Simulation summary

formula  space group  case  method  result  measured
LiPtAs  Cmcm  -  r2SCAN meta-GGA  density 9.10 g/cm³; cohesive energy 3.98 eV/atom; states at Fermi level 0.26 per eV per atom  -
tetragonal WLuBa2O6  #139  -  r²SCAN+U  density 8.31 g/cm³  -
rhombohedral GaRb2H3  #160  -  r2SCAN meta-GGA  density 2.69 g/cm³; energy above competing phases 39 meV/atom; cohesive energy 2.14 eV/atom  -
monoclinic LuCs3F6  #14  -  r2SCAN meta-GGA  density 4.89 g/cm³; energy above competing phases 8 meV/atom; cohesive energy 4.71 eV/atom  -
hexagonal Ru3YB2  #191  non-spin-polarized  r2SCAN meta-GGA  density 8.76 g/cm³; cohesive energy 6.40 eV/atom; states at Fermi level 0.60 per eV per atom  -
orthorhombic FeCsOS  #46  -  r2SCAN meta-GGA  density 4.25 g/cm³; energy above competing phases -1 meV/atom; cohesive energy 4.23 eV/atom  -
tetragonal Os4EuSi2P2  #139  -  r2SCAN meta-GGA  density 12.86 g/cm³; energy above competing phases 89 meV/atom; cohesive energy 6.16 eV/atom; states at Fermi level 0.56 per eV per atom  -
orthorhombic VCuLi2O4  #31  -  r2SCAN meta-GGA  density 3.70 g/cm³; energy above competing phases 15 meV/atom; cohesive energy 5.04 eV/atom  -
cubic AgRuCa3  #204  -  r2SCAN meta-GGA  density 3.71 g/cm³; energy above competing phases 370 meV/atom; cohesive energy 2.86 eV/atom; states at Fermi level 0.60 per eV per atom  -
rhombohedral Er4Ba3O9  #146  -  DFT (PBEsol)  density 7.84 g/cm³  -
tetragonal Ir2Ca5Ge  #140  -  r2SCAN meta-GGA  density 5.30 g/cm³; energy above competing phases 31 meV/atom; cohesive energy 4.05 eV/atom; states at Fermi level 0.30 per eV per atom  -
Cu2S  Pn-3m  -  r2SCAN meta-GGA  density 4.47 g/cm³; cohesive energy 3.70 eV/atom  Cu2S (orthorhombic chalcocite, P21/c): density 5.76 g/cm³; Cu2S (phase not stated): cohesive energy 3.55 eV per atom (heats of formation)
tetragonal CoFeBaGe2  #129  -  r2SCAN meta-GGA  density 6.37 g/cm³; energy above competing phases 195 meV/atom; cohesive energy 4.11 eV/atom; states at Fermi level 0.45 per eV per atom  -
tetragonal Sc2Na2As2O  #139  -  r²SCAN+rVV10  density 3.64 g/cm³; energy above competing phases 38 meV/atom; cohesive energy 4.52 eV/atom  -
orthorhombic Ta2SrO6  #41  -  DFT (PBE)  density 7.26 g/cm³; energy above competing phases 36 meV/atom; cohesive energy 7.06 eV/atom  -
monoclinic NiRb3O3  #12  -  r2SCAN meta-GGA  density 4.39 g/cm³; energy above competing phases -18 meV/atom; cohesive energy 3.50 eV/atom  -
trigonal Rh2MgP2  #154  -  r2SCAN meta-GGA  density 5.82 g/cm³; cohesive energy 4.54 eV/atom; states at Fermi level 0.052 per eV per atom  -
tetragonal Pt3RhMg4  #123  non-spin-polarized  r2SCAN meta-GGA  density 10.72 g/cm³; cohesive energy 4.47 eV/atom; states at Fermi level 0.29 per eV per atom  -
hexagonal Rh5Sm  #191  -  DFT (PBE)  density 10.68 g/cm³; energy above competing phases 62 meV/atom; states at Fermi level 1.33 per eV per atom  -
Li2SiTeO6  C2  -  r²SCAN+rVV10  density 4.41 g/cm³; energy above competing phases 28 meV/atom; cohesive energy 4.86 eV/atom  -
hexagonal NbNaSe2  #194  -  r²SCAN+rVV10  density 5.64 g/cm³; cohesive energy 4.53 eV/atom  -
orthorhombic Sn6Ba  #63  -  r2SCAN meta-GGA  density 5.88 g/cm³; energy above competing phases 67 meV/atom; cohesive energy 3.32 eV/atom; states at Fermi level 0.29 per eV per atom  -
K3FeF6  Fm-3m  -  r²SCAN+U  density 2.81 g/cm³; energy above competing phases 34 meV/atom  -
CuNaF3 perovskite  -  -  r2SCAN meta-GGA  density 4.09 g/cm³; energy above competing phases -8 meV/atom  -
rhombohedral Al3TiY2  #166  -  r2SCAN meta-GGA  density 4.05 g/cm³; energy above competing phases -18 meV/atom; cohesive energy 4.44 eV/atom; states at Fermi level 0.30 per eV per atom  -
hexagonal NbScS2  #194  non-spin-polarized  r2SCAN meta-GGA  density 5.00 g/cm³; cohesive energy 5.39 eV/atom; states at Fermi level 1.02 per eV per atom  -
TaVTe  P4/nmm  -  DFT (PBE)  density 9.45 g/cm³; cohesive energy 5.43 eV/atom; states at Fermi level 0.82 per eV per atom  -
Ba3Fe2TeO9  P-3m1  -  r²SCAN+U  density 6.61 g/cm³  -
trigonal CoSrIO6  #149  -  r2SCAN meta-GGA  density 5.17 g/cm³; energy above competing phases -60 meV/atom; cohesive energy 4.17 eV/atom  -
monoclinic CrK4P2Br2  #10  -  r²SCAN+rVV10  density 2.44 g/cm³; energy above competing phases 79 meV/atom; cohesive energy 3.03 eV/atom  -
orthorhombic CuLi5As2  #51  -  r²SCAN+rVV10  density 3.39 g/cm³; energy above competing phases 13 meV/atom; cohesive energy 2.98 eV/atom  -
tetragonal RuCrSr2O6  #123  -  r2SCAN meta-GGA  density 6.01 g/cm³; energy above competing phases 48 meV/atom; cohesive energy 5.42 eV/atom; states at Fermi level 0.25 per eV per atom  -